Calculated properties

OH-terminated α-cristobalite SiO2(101) with 4.9 OH nm⁻² as single silanols, reaction O-SiH2(NHtBu)* + MeOH → O-SiH2(OMe)* + tBuNH2 (co-reactant's ligand exchange; following O-H* + SiH2(NHtBu)2 → O-SiH2(NHtBu)* + tBuNH2; the grafted Si is bonded to one O of the surface), periodic cell with a 1.63 nm² cross section by HSE06-D3(BJ)//r²SCAN+rVV10 => calculated thin-slab band gap with surface states for the starting surface 6.12 eV, E_HOMO − E_vac of the slab before the reaction step -7.12 eV, E_LUMO − E_vac of the slab before reaction -1.00 eV, calculated E_gap (thin slab, incl. surface states, after reaction, any gas product removed) 7.63 eV, highest occupied level of the slab relative to the vacuum level after the reaction and removal of any gaseous product -8.52 eV, vacuum-referenced LUMO level of the slab after the step and desorption of any gaseous product -0.89 eV